At the r2SCAN level, BaLa2F8 (space group #12) shows an effective mass of electrons at an angle of 8° to the crystallographic c axis of 10 m_0, a mn* at 8° to the bc-plane normal of 20 m_0 and a b-axis electron effective mass of 24 m_0.